Simulation summary

- shorted thin-film capacitor of wurtzite-structured Zn0.67Mg0.33O(0001) with V-terminated VN(111) as top and bottom electrodes, single-domain film 8 cation planes thick, less abundant cation ordered in zigzag chains, VN in the rock-salt structure strained to match the film: LDA on r2SCAN+rVV10 geometries (remark: the same calculation in HSE06 missed its lab check; an electrode reconstructed; an interface reacted; carriers spilled into the film in r2SCAN+rVV10, so barriers and fields reflect a pinned band edge, not the interface) E_C − E_F at the interface that the polarisation points away from -1.20 eV, φ_Bn at the interface where P points from the film into the electrode 0.11 eV, hole SBH at the interface on the tail side of the polarization vector 2.83 eV, hole Schottky barrier height with polarization pointing toward the interface 1.52 eV
- short-circuited IrO2(100)/Pca2_1-Hf0.5Zr0.5O2(001)/IrO2(100) heterostructure with each electrode terminated by its O plane, 8 cation planes thick, ordered alloy, rutile IrO2 strained to fit the film, abrupt single-domain model, polarization counted from cubic fluorite, with 1/2 N added for each outermost cation at its top interface, polarized away from the top interface: RPBE on r2SCAN+rVV10 geometries (remark: the same calculation in HSE06 missed its lab check; an electrode reconstructed) E_C − E_F at the interface that the polarisation points away from 2.62 eV, φ_Bn at the interface where P points from the film into the electrode 1.35 eV, hole SBH at the interface on the tail side of the polarization vector 1.49 eV, hole Schottky barrier height with polarization pointing toward the interface 2.77 eV
- short-circuited TiN(111)/Pca2_1-Hf0.5Zr0.5O2(001)/TiN(111) heterostructure with each electrode terminated by its Ti plane, 8 cation planes thick, ordered alloy, rock-salt TiN strained to fit the film, abrupt single-domain model, polarization counted from cubic fluorite, with Nb in place of all the outermost cations and 1/2 O added for each outermost cation at its top interface, polarized toward the top interface: TASK on r2SCAN+rVV10 geometries (remark: the same calculation in HSE06 missed its lab check) E_C − E_F at the interface that the polarisation points away from 1.22 eV, φ_Bn at the interface where P points from the film into the electrode 1.63 eV, hole SBH at the interface on the tail side of the polarization vector 4.13 eV, hole Schottky barrier height with polarization pointing toward the interface 3.72 eV
- short-circuited TaN(111)/Pca2_1-Hf0.5Zr0.5O2(001)/TaN(111) heterostructure with each electrode terminated by its Ta plane, 8 cation planes thick, ordered alloy, rock-salt TaN strained to fit the film, abrupt single-domain model, polarization counted from cubic fluorite, with 1/2 O removed and 1/2 F added for each outermost cation at its top interface, polarized toward the top interface: HSE06 band edges on the r2SCAN+rVV10 line-up (remark: this method missed its lab check; an electrode reconstructed) E_C − E_F at the interface that the polarisation points away from 1.28 eV, φ_Bn at the interface where P points from the film into the electrode 2.00 eV, hole SBH at the interface on the tail side of the polarization vector 4.50 eV, hole Schottky barrier height with polarization pointing toward the interface 3.78 eV
- MFM capacitor of tetragonal (P4mm) PbZr0.5Ti0.5O3 (001) with its TiN(001) top and bottom electrodes shorted, 17 cation planes thick, ending in (Zr,Ti)O2, ordered alloy, rock-salt TiN strained to fit the film, abrupt single-domain model: spin-polarized r2SCAN+rVV10 on geometries relaxed without spin (remark: the same calculation in HSE06 missed its lab check; the electrode is strained by up to 5.5%; carriers spilled into the film in r2SCAN+rVV10, so barriers and fields reflect a pinned band edge, not the interface) E_C − E_F at the interface that the polarisation points away from 0.22 eV, φ_Bn at the interface where P points from the film into the electrode -0.27 eV, hole SBH at the interface on the tail side of the polarization vector 2.58 eV, hole Schottky barrier height with polarization pointing toward the interface 3.08 eV
- short-circuited RuO2(100)/Pca2_1-Hf0.5Zr0.5O2(001)/RuO2(100) heterostructure with each electrode terminated by its O plane, 8 cation planes thick, ordered alloy, rutile RuO2 strained to fit the film, abrupt single-domain model, polarization counted from cubic fluorite, with 1/2 O added for each outermost cation at its top interface, polarized away from the top interface: RPBE on r2SCAN+rVV10 geometries (remark: the same calculation in HSE06 missed its lab check; sensitive to spin; the film became distorted at an interface) E_C − E_F at the interface that the polarisation points away from 3.71 eV, φ_Bn at the interface where P points from the film into the electrode 1.98 eV, hole SBH at the interface on the tail side of the polarization vector 0.46 eV, hole Schottky barrier height with polarization pointing toward the interface 2.19 eV
- zero-bias MIM junction of FE HfO2(001) (Pca2_1) with W(110) on both sides, 8 cation planes thick, bcc W strained to fit the film, abrupt single-domain model, polarization counted from cubic fluorite, with 1/2 O removed for each outermost cation at its top interface, polarized toward the top interface: TASK on r2SCAN+rVV10 geometries (remark: the same calculation in HSE06 missed its lab check) E_C − E_F at the interface that the polarisation points away from 2.19 eV, φ_Bn at the interface where P points from the film into the electrode 1.89 eV, hole SBH at the interface on the tail side of the polarization vector 3.64 eV, hole Schottky barrier height with polarization pointing toward the interface 3.94 eV
- short-circuited Pt(111)/Hf0.5Zr0.5O2(111)/Pt(111) capacitor with the film in the ferroelectric Pca2_1 phase, 6 cation planes thick, ordered alloy, fcc Pt strained to fit the film, abrupt single-domain model, polarization counted from cubic fluorite, with 1/2 O removed and 1/2 N added for each outermost cation at its top interface, polarized toward the top interface: TASK on r2SCAN+rVV10 geometries (remark: the same calculation in HSE06 missed its lab check; an electrode reconstructed) E_C − E_F at the interface that the polarisation points away from 2.83 eV, φ_Bn at the interface where P points from the film into the electrode 2.59 eV, hole SBH at the interface on the tail side of the polarization vector 2.50 eV, hole Schottky barrier height with polarization pointing toward the interface 2.74 eV